Computed values

formula & case & theory & remark & result \\
\hline
clean CoSi2(111) surface with Si–Co–Si trilayer termination & Co atom (bonded to 4 C and Co) of intact adsorbed Co2(CO)8, adsorbed at a surface density of 0.91 × 10¹⁴ per cm² & r²SCAN+rVV10 & at best metastable, as a reacted form is lower & smallest bonded Co–C distance 1.77 Å; d_max(Co–C) 1.78 Å; d_Co-Co 2.71 Å; height above the topmost non-hydrogen atom of the adsorbate-free surface 4.8 Å \\
adsorbate-free Co (0001) facet & Co atom (in C11H10Co2O5; bonded to 5 C, and to 2 Co of the surface) of the adsorbed product of the step CCTBA → CO* + C11H10Co2O5* (CCTBA dissociates at its Co-C bond), adsorbed at a surface density of 1.19 × 10¹⁴ per cm² & r²SCAN+rVV10 & the product may have lower forms & smallest bonded Co–C distance 1.76 Å; d_max(Co–C) 2.20 Å; shortest bond length Co-Co (to the surface) 2.47 Å; longest bond length Co-Co (to the surface) 2.48 Å; height above the topmost non-hydrogen atom of the adsorbate-free surface 2.2 Å \\